hexagonal Zr5GeSb3 (space group P63/mcm); r²SCAN; K_0 121 GPa